DFT results

1. LaScAl2O6 (Imm2): revTPSS E_form -3.3 eV atom⁻¹
2. Ga4NPAs2 (P-42m): DFT-PBEsol E_form -0.2 eV atom⁻¹
3. ordered HTa0.5Nb0.5O3 (R3): DFT (LDA) (remark: doubtful: it includes the strain energy of another functional's geometry) E_form -2.1 eV atom⁻¹
4. MgHgS2 (R3m): vdW-DF-cx E_form -1.0 eV atom⁻¹
5. NiSe, two-dimensional crystal: SevenNet-l3i5 (machine-learned potential) E_form -0.2 eV atom⁻¹
6. LiAuCuTl (F-43m): DFT-PBEsol E_form -0.2 eV atom⁻¹
7. LuLaTa2O8 (P2): DFT-PBEsol E_form -3.3 eV atom⁻¹
8. Sc2GaN3 (C2/m): PET-OMAD-S+D3(BJ) (machine-learned potential) E_form -1.5 eV atom⁻¹
9. PdSb2 (C2/c): rVV10 (remark: doubtful: it includes the strain energy of another functional's geometry) E_form -0.1 eV atom⁻¹
10. ordered TaMo0.5W0.5Si4 (C222): DFT-PBE E_form -0.4 eV atom⁻¹
11. VN (P63/mmc): DFT-PBEsol E_form -1.3 eV atom⁻¹; vs measured: VN (face centred cubic, Fm-3m): formation enthalpy -218 kJ/mol
12. Li2Ni2TiO5 (C2): PBE+U E_form -2.3 eV atom⁻¹